Q: What does HSEsol give for ordered Mg₀.₂₅Zn₀.₅Hg₀.₂₅Se₀.₂₅Te₀.₇₅ (#6) (remark: doubtful: it includes the strain energy of another functional's geometry)?
A: The mixing energy relative to MgZn₃SeTe₃ and MgHg₃SeTe₃ in the Pmm2 structure is 3.466 meV/atom.

Q: What does optB86b-vdW give for a Pb substitutional on Ga (site 1 of 3) in La₂Pt₃InGa₄ (#21) (1 in 12)?
A: The average DOS within approximately ±0.4 eV of the Fermi level is 0.539 states/eV per atom.

Q: What does r2SCAN+SOC give for a Ta substitutional on Hf in Hf₂ZrNi (#123) (1 in 16)?
A: The average DOS within approximately ±0.4 eV of the Fermi level is 0.926 states/eV per atom.

Task: estimate the DFT-PBEsol result for a Nb substitutional on Pt (site 1 of 2) in a sheet of ordered Hf₀.₅Ti₀.₅PtSe₄ (1 in 4).
Answer: E_vac − E_CBM 4.95 eV

Q: What does DFT-r2SCAN give for BaSrCuGe (#160)?
A: The calculated VBM–CBM gap is 0.00 eV.

Task: estimate the DFT-HSE06 result for a (010) slab of BaPtNiAl₅ (#44) (14.4 Å film).
Answer: average DOS within approximately ±0.2 eV of the Fermi level 0.325 states/eV per atom

Task: estimate the DFT-r2SCAN result for a neutral Ru monovacancy in Sr₂RuFeO₆ (#12) (40-atom cell, from the pure elements) (remark: doubtful).
Answer: formation energy 5.14 eV

Q: What does DFT-r2SCAN give for a (101̄1) slab of Mo₃N₂ (#167) (8.3 Å film)?
A: The average nearest-neighbor distance ⟨d_NN⟩ is 2.045 Å, the film thickness t from the outermost nuclear positions is 7.359 Å and the separation of the closest pair of atoms is 1.961 Å.